Calculated properties

CdCl(OH) in bilayer form
functional: r2SCAN+rVV10
shear stiffness K$_{s}$: 12.3 GPa/nm
interlayer gap d$_{gap}$ (nucleus to nucleus): 1.96 angstrom